Compound  Symmetry  Case  Method  Remark  Result  lab value
WRhNi₂  P4/mmm, #123  on the lattice of TaRhNi2  r²SCAN+rVV10  -  mean density of states in a window of roughly ±0.2 eV centred on E_F 0.864 states/eV per atom; average electron speed at the Fermi level 2.737 10⁵ m/s; spin polarization near the Fermi level 32.14 %; highest spin magnetic moment among all atomic sites 0.420 Bohr magnetons  -
ZrVS₃Se  Pm, #6  -  optB88-vdW+SOC  -  mean density of states in a window of roughly ±0.2 eV centred on E_F 0.523 states/eV per atom; highest spin magnetic moment among all atomic sites 1.100 Bohr magnetons; maximum absolute local orbital moment 0.029 Bohr magnetons  -
Rh₂Co₃  Fmmm, #69  -  DFT (r2SCAN)  -  mean density of states in a window of roughly ±0.2 eV centred on E_F 1.110 states/eV per atom; spin polarization near the Fermi level -51.57 %; highest spin magnetic moment among all atomic sites 2.064 Bohr magnetons  -
Pt₃Ni₄  R3, #146  -  DFT (PBEsol)  -  mean density of states in a window of roughly ±0.2 eV centred on E_F 1.529 states/eV per atom; spin polarization near the Fermi level -57.15 %; Hill-averaged shear modulus G_H 89.81 GPa; Young's modulus E in the Hill approximation 240.3 GPa; c11 392.0 GPa; c12 188.3 GPa  -
CuPd₄Se  C2/m, #12  -  WC  -  mean density of states in a window of roughly ±0.2 eV centred on E_F 0.626 states/eV per atom  -
L10 FeNi  P4/mmm, #123  +2.4% uniaxial strain along [001], other dimensions held  PBEsol+SOC  -  mean density of states in a window of roughly ±0.2 eV centred on E_F 0.657 states/eV per atom; highest spin magnetic moment among all atomic sites 2.586 Bohr magnetons; maximum absolute local orbital moment 0.053 Bohr magnetons  unstrained Fe0.5Ni0.5 (alloy, Fm-3m): ordered moment 2.6 μB (for Fe, neutron diffraction and magnetometry)
TaMoCr₂C₂  Pm, #6  -  HSE03  -  mean density of states in a window of roughly ±0.2 eV centred on E_F 0.574 states/eV per atom  -
ZrMnSb  P4/nmm, #129  -  N12  -  mean density of states in a window of roughly ±0.2 eV centred on E_F 0.958 states/eV per atom  -
NbVN  P4/nmm, #129  -  DFT (r2SCAN)  -  mean density of states in a window of roughly ±0.2 eV centred on E_F 0.437 states/eV per atom; Hill-averaged shear modulus G_H 154.5 GPa; Young's modulus E in the Hill approximation 391.1 GPa; c12 193.5 GPa; c13 165.5 GPa; c33 453.8 GPa  -
V₄CrCN₄  I4mm, #107  on the lattice of Ti4CrCN4  DFT (r2SCAN)  doubtful  mean density of states in a window of roughly ±0.2 eV centred on E_F 0.888 states/eV per atom; spin polarization near the Fermi level 30.27 %; highest spin magnetic moment among all atomic sites 1.176 Bohr magnetons  -
hexagonal FeGe  P6/mmm  +3% uniaxial strain along [0001], other dimensions held  DFT (PBEsol)  -  mean density of states in a window of roughly ±0.2 eV centred on E_F 0.763 states/eV per atom; spin polarization near the Fermi level -52.18 %; highest spin magnetic moment among all atomic sites 1.412 Bohr magnetons; strain energy E_s 10.59 meV atom⁻¹; uniaxial stress σ (positive in tension) 7.944 GPa  unstrained FeGe (hexagonal, P6/mmm): ordered moment 1.7 μB (for Fe, neutron diffraction)
Ca₂Pt₂Zn  Immm, #71  -  optB88-vdW  -  mean density of states in a window of roughly ±0.2 eV centred on E_F 0.404 states/eV per atom  -
Y₅ScFe₂O₂  Amm2, #38  on the lattice of Y5ScGa2O2  hybrid DFT (HSE06)  -  mean density of states in a window of roughly ±0.2 eV centred on E_F 0.460 states/eV per atom; spin polarization near the Fermi level 20.32 %; highest spin magnetic moment among all atomic sites 2.997 Bohr magnetons  -
Mn₃Co₄Ga  P4/mmm, #123  -  DFT (PBEsol)  -  mean density of states in a window of roughly ±0.2 eV centred on E_F 0.628 states/eV per atom; spin polarization near the Fermi level 92.92 %; highest spin magnetic moment among all atomic sites 2.832 Bohr magnetons; magnetocrystalline anisotropy K per atom (K > 0 for an easy axis) -0.007 meV atom⁻¹; MCA energy density (+ easy axis, − easy plane) -0.104 MJ/m³; element-resolved orbital moment for the most magnetic element 0.015 Bohr magnetons  -
Y₃GeC  Pm3̄m, #221  on the lattice of Y3SnC  WC  -  mean density of states in a window of roughly ±0.2 eV centred on E_F 0.469 states/eV per atom  -
TiNi₄Al₅  P4/mmm, #123  +2% biaxial strain in the (001) plane  TM  -  mean density of states in a window of roughly ±0.2 eV centred on E_F 0.499 states/eV per atom  -
Gd3S2F4  I4/mmm  +3% uniaxial strain along [001], other dimensions held  DFT (PBEsol)  doubtful: the average over energy may be far from the value at the Fermi level itself, and can even change the other way  mean density of states in a window of roughly ±0.2 eV centred on E_F 2.716 states/eV per atom  -
Ga₂Se₂Te  R3m, #160  -  optPBE-vdW  -  mean density of states in a window of roughly ±0.2 eV centred on E_F 0.317 states/eV per atom  -
Pd₃Sn  P6₃/mmc, #194  on the lattice of Ag3Sn  SCAN+rVV10  -  mean density of states in a window of roughly ±0.2 eV centred on E_F 0.400 states/eV per atom  -
CrOs₃  Pmmn, #59  -  vdW-DF-cx  -  mean density of states in a window of roughly ±0.2 eV centred on E_F 0.794 states/eV per atom  -
CdSnBi₂  Fm3̄m, #225  at 1.5 GPa  HSEsol  -  mean density of states in a window of roughly ±0.2 eV centred on E_F 0.501 states/eV per atom; average electron speed at the Fermi level 9.805 10⁵ m/s  -
MgTaPdAu  P4mm, #99  -  SCAN+rVV10  -  mean density of states in a window of roughly ±0.2 eV centred on E_F 0.566 states/eV per atom; average electron speed at the Fermi level 5.590 10⁵ m/s  -
Nb2ZnAl3  R-3m  -  DFT (PBEsol)  -  mean density of states in a window of roughly ±0.2 eV centred on E_F 0.288 states/eV per atom; Hill-averaged shear modulus G_H 111.5 GPa; Young's modulus E in the Hill approximation 269.1 GPa; c11 295.9 GPa; c12 77.77 GPa; c13 76.33 GPa  -
NbCu7  Fm-3m  -  HISS  -  mean density of states in a window of roughly ±0.2 eV centred on E_F 0.245 states/eV per atom; spin polarization near the Fermi level -13.56 %; highest spin magnetic moment among all atomic sites 1.645 Bohr magnetons  -